First-principles data

| compound | space group | method | result |
|---|---|---|---|
| AgAu4Sn | F-43m | WC | density of states within about 0.4 eV of the Fermi level 0.468 states/eV per atom |
| BiInMg2 | P4/mmm | optPBE-vdW | density of states within about 0.4 eV of the Fermi level 0.386 states/eV per atom |
| ZnAgAuHf | Imm2 | DFT (LDA) | density of states within about 0.4 eV of the Fermi level 0.389 states/eV per atom |
| Zn2AuPtSr2Si4 | C222 | vdW-DF | density of states within about 0.4 eV of the Fermi level 0.296 states/eV per atom; energy of mixing from SrAuZnSi2 and SrPtZnSi2 in the I-4m2 structure -5.347 meV/atom |